DFT results

## gas-phase reaction PH2 → PH + H
CCSD(T)//PBE0-D3(BJ) results
enthalpy of bond dissociation at 298 K: 318.2 kJ mol⁻¹

## amorphous InGaZnO4 with a low mass density of 4.75 g cm⁻³, In atom (bonded to 4 O and 1 H; to 5 O without the defect; 1.97 Å from the defect) at an O vacancy holding one H (charge +1; as H on metal; the missing O was bonded to 3 In; nearest metals In at 2.2 Å, In at 2.2 Å, In at 3.0 Å, Zn at 3.2 Å and In at 3.7 Å)
LAK on r2SCAN geometries results
remark: such values missed their lab check, which had only other elements; a learned potential made the glass
C_Q(¹¹⁵In): 221 MHz

## cubic RuAl (Pm-3m), free-standing (100) slab, 3.13 nm thick,, 21 atomic layers thick, Al-terminated top and bottom, current in the [010] direction at 300 K, site-projected within atomic spheres
r2SCAN results
G_layer/G_total (ballistic, layer 7 from the top, Al): 0.4 %
G_layer/G_total (ballistic, layer 8 from the top, Ru): 10.9 %
G_layer/G_total (ballistic, layer 9 from the top, Al): 0.4 %
G_layer/G_total (ballistic, layer 10 from the top, Ru): 10.8 %
G_layer/G_total (ballistic, layer 11 from the top, Al): 0.4 %

## a-In-Zn-O (cation ratio In:Zn = 1:5), Zn atom (bonded to 4 O; 3.59 Å from the defect) at an O vacancy holding one H (charge -1; as H on metal; the missing O was bonded to 4 Zn; nearest metals Zn at 1.8 Å, Zn at 1.9 Å, Zn at 2.2 Å, Zn at 2.8 Å and Zn at 3.4 Å)
LAK on r2SCAN geometries results
remark: such values missed their lab check; a learned potential made the glass; it may ionize in a larger cell; metals trap two of the electrons, and in HSE06 such forms are almost never as stable as charge +1
⁶⁷Zn NMR quadrupolar coupling parameter C_Q: -15.8 MHz